We ran HSE06 on r2SCAN geometries on a Ga atom (bonded to 4 O; 2.81 Å from the defect) at an O vacancy (charge 0; the missing O was bonded to 2 Ga and 1 Zn; nearest metals Ga at 1.4 Å, Ga at 1.6 Å, Zn at 2.3 Å, Ga at 2.8 Å and Ga at 3.2 Å) in amorphous Ga-Zn-O with Ga:Zn = 5:1 (remark: such values missed their lab check; a learned potential made the glass) and found that its quadrupole coupling C_Q of ⁷¹Ga is 24.6 MHz.

When a Ga atom (bonded to 5 O; 2.27 Å from the defect) at interstitial H (charge +1; as a hydroxyl; nearest metals Zn at 2.2 Å, Ga at 2.3 Å, Zn at 2.4 Å, Zn at 2.6 Å and Ga at 2.6 Å) in amorphous Ga-Zn-O with Ga:Zn = 1:1 is calculated with DFT (r2SCAN) (remark: such values missed their lab check; a learned potential made the glass), the quadrupole coupling C_Q of ⁷¹Ga is -10.4 MHz and the field-gradient asymmetry η is 0.72.

We ran HSE06 on r2SCAN geometries on a Ga atom (with a share of the trapped electrons; neighbours O at 1.90, 1.94 and 1.96 Å; nearest metal Ga at 2.45 Å; 2.54 Å from the defect) at interstitial H (charge -1; as a hydroxyl; nearest metals Ga at 2.4 Å, Ga at 2.5 Å, Ga at 2.7 Å, Ga at 2.9 Å and Ga at 3.2 Å) in non-crystalline Ga₂O₃ (remark: such values missed their lab check; a learned potential made the glass; metals trap two of the electrons; includes a lasting rearrangement of the glass) and found that its quadrupole coupling C_Q of ⁷¹Ga is -24.6 MHz and its field-gradient asymmetry η is 0.82.

When a Ga atom (bonded to 4 O at 1.82 to 1.88 Å) in amorphous In-Ga-Zn oxide (In:Ga:Zn = 10:1:1) (defect-free, quenched sample 6) is calculated with LAK on r2SCAN geometries (remark: such values missed their lab check; a learned potential made the glass), the quadrupole coupling C_Q of ⁷¹Ga is 12.1 MHz.